Formula	Space group	Theory	Formation energy [eV/atom]
NaLaP2Se6	P-1	r2SCAN+rVV10	-1.0
YNiRh4Ga2	P4/mmm	r2SCAN	-0.6
Mg$_{2}$HfZrN$_{4}$	P2/m	r2SCAN	-1.6
HfZrAsP	P-6m2	r2SCAN	-1.4
Cs(O$_{2}$)$_{4}$	Immm	r2SCAN+rVV10	-0.4
VMnCo$_{2}$	P4/mmm	r2SCAN	-0.1
Ag$_{3}$CuSe$_{2}$	I4$_{1}$32	r2SCAN	-0.1
CsBaNpO$_{4}$	I4mm	r2SCAN	-3.0